gaseous Cr(acac)2⁻, quartet, anion of: bis(acetylacetonato)chromium by ωB97X-D3(BJ) -> min. Cr-O distance (centre to ligand) 1.917 Å, longest centre–ligand distance r_max(Cr–O) 2.061 Å, O-Cr-O bond angle (min.) 86 deg, widest O–Cr–O angle 175 deg
gaseous CrO2(OH)⁺, singlet, cation of: hydroxodioxochromium by ωB97X-D3(BJ) -> min. Cr-O distance (centre to ligand) 1.517 Å, longest centre–ligand distance r_max(Cr–O) 1.687 Å, O-Cr-O bond angle (min.) 110 deg, widest O–Cr–O angle 115 deg
gaseous CrO2I2⁺, doublet, rearranged, cation of: diiododioxochromium by ωB97X-D3(BJ) -> minimum interatomic separation between Cr and O 1.540 Å, minimum interatomic separation between Cr and I 2.657 Å